First-principles data

Task: estimate the optB88-vdW//rev-vdW-DF2 result for (CH3)2NNH2* → CH3N(CH2)NH2* + H* on Ru(0001) precovered with 9.8 O/nm² (1.02 nm² cell) (remark: the same calculation in rev-vdW-DF2 missed its lab check on clean surfaces' barriers; any barrier to entering the layer is left out).
Answer: ETS − E(gas-phase reactant) -0.91 eV